Simulation summary

When the As_2O≡Ga• defect near the interface of Al2O3 on cation-ended In0.5Ga0.5As(001) (0.5 Å into the In0.5Ga0.5As from interface 2, the lower cation-terminated (001) face of In0.5Ga0.5As against Al2O3, total charge 0, reaction: Ga-H + H2O → Ga-OH + H2) is calculated with DFT-r2SCAN (remark: one path at one site in one model; an end point may not be fully relaxed; the path dips below its end; the products have a lower arrangement; not checked against measurements), the EFS relative to isolated neutral passivated site + H2O(g) is -0.20 eV.
When a Zn atom (bonded to 4 O; 3.02 Å from the defect) at interstitial H (charge -1; as a hydroxyl; nearest metals Ga at 2.4 Å, Ga at 2.5 Å, In at 2.6 Å, Zn at 3.0 Å and In at 3.1 Å) in amorphous mixed oxide of indium, gallium and zinc in the atomic proportions 5:1:3 is calculated with DFT-r2SCAN (remark: such values missed their lab check; a learned potential made the glass; it may ionize in a larger cell; metals trap two of the electrons, and in HSE06 such forms are almost never as stable as charge +1; includes a lasting rearrangement of the glass), the nuclear quadrupole coupling constant C_Q of ⁶⁷Zn is 34.0 MHz and the asymmetry parameter η of the electric field gradient tensor is 0.63.